When LaHfIr2 (P4/mmm, No. 123) is calculated with HISS (remark: without LO-TO splitting), the highest phonon wavenumber at q = 0 (without LO–TO splitting) is 196 cm^-1.

We ran PET-OMAD-S (machine-learned potential) on ScInAl2N4 (R-3m, No. 166) and found that its Hill shear modulus is 140.4 GPa, its isotropic Young's modulus in the Voigt–Reuss–Hill (VRH) scheme is 345.7 GPa, its elastic stiffness c11 is 432.5 GPa, its elastic stiffness c12 is 143.5 GPa, its elastic stiffness c13 is 77.74 GPa and its elastic stiffness c33 is 464.6 GPa.